Computed values

With PBEsol, we obtain for the point defect Si_C^0 in Si2CGe (P-4m2, #115) (32-atom cell, from the pure elements) a defect formation enthalpy ΔHf of -0.48 eV.